Calculations on p-type conduction in palladium(II) diphosphate (Pd2P2O7) [C2/c] with HSE06 + spin-orbit coupling (remark: The holes are so heavy that they may hop rather than move in bands, which the calculation assumes) yield a highest power factor over relaxation time (300 K) of 6.9 ×10¹⁰ W/(m K² s), a highest power factor over relaxation time (600 K) of 6.8 ×10¹⁰ W/(m K² s) and a highest power factor over relaxation time (900 K) of 6.1 ×10¹⁰ W/(m K² s).

With r2SCAN, we obtain for C15 Cr2Nb (at 600 kelvin) a frequency below which heat is carried (50%) of 115 cm-1 and a frequency below which heat is carried (90%) of 246 cm-1.

Calculations on Y2WO6 [P2/c] with r2SCAN yield a highest polar longitudinal frequency of 857 cm-1.

Calculations on electrons in SrC2O2N2 [R3c] with HSE06 + spin-orbit coupling yield a Seebeck coefficient at 900 K (doping 1e+18 per cm³) of -793 μV/K, a Seebeck coefficient at 900 K (doping 1e+19 per cm³) of -594 μV/K, a Seebeck coefficient at 900 K (doping 1e+20 per cm³) of -396 μV/K and a Seebeck coefficient at 900 K (doping 1e+21 per cm³) of -198 μV/K.

Calculations on Li3Pb [Fm-3m] with r2SCAN yield a phonon energy below which half of the resistivity at 77 K lies of 6.2 meV.

With r2SCAN+rVV10, we obtain for SiH2 [P21/m] a vibrational free energy (50 K) of 157 meV/atom, a vibrational free energy (100 K) of 155 meV/atom, a vibrational free energy (200 K) of 147 meV/atom, a vibrational free energy (298 K) of 135 meV/atom, a vibrational free energy (600 K) of 73 meV/atom and a vibrational free energy (1000 K) of -52 meV/atom.

With r2SCAN, we obtain for ordered Mg0.75Cd0.125Zn0.125O [P4/mmm] a rms displacement at 298 K (Mg, c) of 0.069 Å, a rms displacement at 298 K (Mg, perpendicular to c) of 0.071 Å, a rms displacement at 298 K (Cd, c) of 0.066 Å, a rms displacement at 298 K (Cd, perpendicular to c) of 0.056 Å, a rms displacement at 298 K (Zn, c) of 0.058 Å and a rms displacement at 298 K (Zn, perpendicular to c) of 0.074 Å.

With r2SCAN, we obtain for BaO6TeZr [P-31c] (remark: without LO-TO splitting) a highest zone-center phonon of 687 cm-1.

With r2SCAN + spin-orbit coupling, we obtain for electrons in Ba3CaSn2O6 [P-3m1] a Seebeck coefficient at 600 K (doping 1e+18 per cm³) of -637 μV/K, a Seebeck coefficient at 600 K (doping 1e+19 per cm³) of -440 μV/K, a Seebeck coefficient at 600 K (doping 1e+20 per cm³) of -255 μV/K and a Seebeck coefficient at 600 K (doping 1e+21 per cm³) of -122 μV/K.

With r2SCAN, we obtain for ordered Ba0.75Sr0.25O [Cmmm] a rms displacement at 298 K (Ba, a) of 0.094 Å, a rms displacement at 298 K (Ba, b) of 0.094 Å, a rms displacement at 298 K (Ba, c) of 0.092 Å, a rms displacement at 298 K (Sr, a) of 0.093 Å, a rms displacement at 298 K (Sr, b) of 0.093 Å and a rms displacement at 298 K (Sr, c) of 0.099 Å.

With r2SCAN + spin-orbit coupling, we obtain for electrons in TeO2 [Ima2] a highest power factor over relaxation time (300 K) of 14 ×10¹⁰ W/(m K² s), a highest power factor over relaxation time (600 K) of 34 ×10¹⁰ W/(m K² s) and a highest power factor over relaxation time (900 K) of 50 ×10¹⁰ W/(m K² s).

Calculations on Ag2Sc [I4/mmm] with r2SCAN yield a highest mode slope of 4.1 cm-1/GPa, a highest mode Gruneisen parameter of 1.87, a least Gruneisen parameter of modes from 50 cm-1 of 1.74 and a bulk modulus of 98 GPa.